Computed values

| Crystal | System | Theory | Remark | Energy difference ΔE with respect to F at the surface adsorption site [eV] |
|---|---|---|---|---|
| F occupying an interstitial site under the Si-terminated (021) face of C49-TiSi2 | axes a < c < b, the most weakly bound atom of an adsorbed layer of 9.8 F atoms/nm² (8 per cell), with the others left on the surface, most stable site up to 2.37 Å deep | r2SCAN+rVV10 on rescaled rev-vdW-DF2 geometries | the same calculation in rev-vdW-DF2 missed its lab check on pure metals; the real surface would probably be partly covered by its own adatoms; a host atom moved far off its site; metastable, as a structure with a displaced host atom lies lower | 3.58 |
| F at a subsurface interstitial site of the Ni/Si-terminated NiSi(010) surface | with b < a < c, 5.2 F/nm² adsorbed layer (3 per cell), its most weakly bound atom at the lowest-energy site at depths up to 2.15 Å, the rest of the layer staying on the surface | rev-vdW-DF2 | this method missed its lab check on pure metals; a host atom moved far off its site; metastable, as a structure with a displaced host atom lies lower | 3.76 |